{"formula": "V4O9N", "sg": "P1", "case": "close pair", "xc": "DFT (LDA)", "remark": "doubtful: it includes the strain energy of another functional's geometry", "pairwise interaction energy ΔE_int (positive = repulsive) [eV]": -0.211}
{"formula": "Cs2PtF6", "sg": "P-3m1", "case": "(11-20) surface, 9.3 Å film", "xc": "DFT (LDA)", "ionisation energy [eV]": 6.25}
{"formula": "InGaAl₂BSb₅", "sg": "Cm, monoclinic", "xc": "DFT-PBEsol", "excess enthalpy over a mechanical mixture of Cm InGaAl₃Sb₅ and Cm InGaB₃Sb₅ [meV atom⁻¹]": 36.25}
{"formula": "Cs₃Au₂Br", "sg": "P4/mmm, tetragonal", "case": "(110) face, d_slab = 8.9 Å", "xc": "DFT-PBEsol", "ionisation energy [eV]": 4.08}
{"formula": "AuSnSbTe₃", "sg": "P2₁/m, monoclinic", "case": "(010) face, d_slab = 8.6 Å", "xc": "mTASK", "ionisation energy [eV]": 4.61}
{"formula": "OsTlCl6", "sg": "R-3m", "case": "neutral Cl-on-Os antisite, 32-atom cell", "xc": "DFT (LDA)", "total magnetic moment per cell [μB]": 3.001, "maximum site-projected spin moment [μB]": 1.709}
{"formula": "Sr₃Ca₅LuAs₆", "sg": "C2/m, monoclinic", "case": "dopants far apart", "xc": "r²SCAN+D3(BJ)-ATM", "pairwise interaction energy ΔE_int (positive = repulsive) [eV]": -0.048}
{"formula": "TaCuPt₆", "sg": "P4/mmm, tetragonal", "xc": "DFT-PBEsol", "theoretical bandgap [eV]": 0.00}